DFT results

With WC, we obtain for ScMg₂Se₃F (space group P6̄m2) (ε_biax = +3% in the (0001) plane, all other strains zero) an E(ε) − E(0) of 19.68 meV per atom and a direction-averaged in-plane stress σ_ip (positive for tension) of 5.410 GPa.
Calculations on Al2PSb (space group R3m) (at 0.5 GPa) with MACE-MPA-0 (machine-learned potential) (remark: without LO-TO splitting) yield a highest phonon wavenumber at q = 0 (without LO–TO splitting) of 412 1/cm.
Calculations on SrCr₄O₈ (space group R3̄m) with PBE+U yield a unit cell dimension a of 5.921 Å and a cell length c of 17.86 Å.
Calculations on CoFePt₆ (space group I4/mmm) with MACE-MPA-0 (machine-learned potential) yield a θ_D from elastic constants of 314.2 K.